{"formula": "AlN(0001) surface with three F atoms per four surface Al atoms", "case": "surface Al atom (bonded to 3 N, and to C of the adsorbate; 1.9 Å below the adsorbate-free surface's top heavy atom) beside intact adsorbed SiMe3(NMe2), at a coverage of 1.00/nm²", "xc": "r2SCAN+rVV10", "remark": "the slab has an unscreened polarization field; a bond of the surface opens", "shortest Al-N bond distance [Å]": 1.85, "longest Al–N bond [Å]": 1.87, "Al–C(ads) bond length [Å]": 2.29}